DFT results

Within r²SCAN, TlBa4SbO8 in Cmmm, orthorhombic is found to have a volume per atom of 17.2 Å3/atom.